Simulation summary

## MoS<sub>4</sub> (molybdenum tetrasulfide) [R-3, rhombohedral]
r2SCAN, for the best-conducting or the mean polarisation results
remark: above a zero of ε1 at 0.63 eV that is too damped to count
energy of the first plasmon for the polarisation of highest conductivity or averaged over polarisations: 7.13 eV

## KIO<sub>3</sub> (potassium iodate) [P-42<sub>1</sub>c, tetragonal]
r2SCAN results
total magnetic moment per atom: 0.00 Bohr magnetons per atom

## Ca<sub>2</sub>HfO<sub>4</sub> [Pbam, orthorhombic]
r2SCAN results
hole effective mass in the heaviest direction: 5.17 mₑ
VB1–VB2 splitting at the VBM: 0.22 eV
minimum energy separation to the next conduction band for states near the CBM: 0.32 eV
minimum splitting between the top two valence bands near the VBM: 0.02 eV
magnitude of the exchange splitting of the conduction band edge: 0.00 eV
energy separation between the VBM and the opposite-spin valence band edge: 0.00 eV

## NaBaGe<sub>2</sub> [Pnma, orthorhombic]
r2SCAN+rVV10, from the Fermi surface results
average plasma frequency ω<sub>p</sub>: 2.11 eV

## CuAuCl<sub>2</sub> [C2/c, monoclinic]
optB86b-vdW results
V/N: 22.6 Å³ per atom

## Ce2RuN4 [I4/mmm]
r2SCAN results
formation enthalpy: -0.97 eV/atom

## ZrGeTe<sub>3</sub>Se [P2<sub>1</sub>/m, monoclinic]
HSE06 results
calculated E<sub>g</sub>^dir: 0.90 eV
calculated E<sub>gap</sub> with SO coupling: 0.51 eV

## MgTlSb [Pnma]
derived from perturbation theory for the dielectric response (r2SCAN) results
largest principal refractive index: 4.61
mean Born effective charge Z* of thallium: 2.26 e

## Ba2Au3Zn [P-6m2]
phonons alone in PBEsol, at 300 K results
electron mean free path at 300 K: 4.6 nm

## delafossite AgScO<sub>2</sub> [R-3m, rhombohedral]
r2SCAN results
hole effective mass in the heaviest direction: 1.30 mₑ
VB1–VB2 splitting at the VBM: 1.11 eV
minimum energy separation to the next conduction band for states near the CBM: 2.04 eV
minimum splitting between the top two valence bands near the VBM: 1.01 eV
magnitude of the exchange splitting of the conduction band edge: 0.00 eV
energy separation between the VBM and the opposite-spin valence band edge: 0.00 eV

## Rb<sub>2</sub>K<sub>2</sub>CdP<sub>2</sub> [R-3m, rhombohedral]
r2SCAN+rVV10 results
crystallographic density D<sub>x</sub>: 2.68 g/cm³
energy relative to competing phases: 7 meV per atom
cohesive energy: 2.14 eV/atom

## ScMg<sub>7</sub> [R-3m, rhombohedral]
r2SCAN results
crystallographic density D<sub>x</sub>: 1.98 g/cm³
energy relative to competing phases: 16 meV per atom
cohesive energy: 2.00 eV/atom
N(E<sub>F</sub>): 0.46 per eV per atom

## NaAgWSe<sub>4</sub> [I222, orthorhombic]
rev-vdW-DF2 results
total magnetic moment per atom: 0.00 Bohr magnetons per atom

## UO3 [P-3m1]
r2SCAN+rVV10 results
calculated bandgap: 2.08 eV
experimental value: UO3 (phase not stated): band gap = 2.3 eV

## KCuH3 [I4/mmm]
r2SCAN results
calculated Kane energy parameter of the lowest vertical band-to-band transition: 2.90 eV

## Ba<sub>2</sub>AuH<sub>2</sub> [I4/mmm, tetragonal]
r2SCAN results
crystallographic density D<sub>x</sub>: 6.29 g/cm³
energy relative to competing phases: 61 meV per atom
cohesive energy: 3.07 eV/atom
N(E<sub>F</sub>): 0.48 per eV per atom